{"formula": "Y2Ag2HfZrS8", "sg": "C2/m", "xc": "MACE-MPA-0 (machine-learned potential)", "E_f [eV per atom]": -1.45}
{"formula": "Au₆Si₂O₇", "sg": "C2/m", "xc": "r2SCAN meta-GGA", "E_f [eV per atom]": -0.95}
{"formula": "Ba₂CaB₂Se₆", "sg": "C2/m", "xc": "PET-OMat-S (machine-learned potential)", "E_f [eV per atom]": -1.14}
{"formula": "NbWGe₂Si₂", "sg": "C2/m", "xc": "r2SCAN meta-GGA", "E_f [eV per atom]": -0.21}
{"formula": "Sn₂Cd₃STe₄", "sg": "C2/m", "xc": "SevenNet-l3i5 (machine-learned potential)", "E_f [eV per atom]": -0.32}
{"formula": "Co₅CuGa₄", "sg": "P4/mmm", "xc": "PET-OMat-S (machine-learned potential)", "E_f [eV per atom]": -0.16}
{"formula": "RbKHfCl₆", "sg": "I4̄", "xc": "DFT-LDA", "remark": "doubtful: it includes the strain energy of another functional's geometry", "E_f [eV per atom]": -2.15}
{"formula": "Ta₂MoAl₈Ni", "sg": "P3m1", "xc": "r2SCAN meta-GGA", "E_f [eV per atom]": -0.30}
{"formula": "Ta₄N₃", "sg": "I4/mmm", "xc": "MS-B86bl", "E_f [eV per atom]": -0.79}
{"formula": "Na5BiO5", "sg": "C2/m", "xc": "DFT (PBEsol)", "E_f [eV per atom]": -1.42}
{"formula": "ZrNbCu₂Sn₄", "sg": "Cm", "xc": "SevenNet-0 (machine-learned potential)", "E_f [eV per atom]": -0.11}
{"formula": "TaRu7", "sg": "Fm-3m", "xc": "mBEEF", "E_f [eV per atom]": -0.04}